DFT results

[r2SCAN meta-GGA] Zn4Au2Pt3Rh3 (No. 139), -0.8% uniaxial strain along [001]: average transverse strain = 0.378 %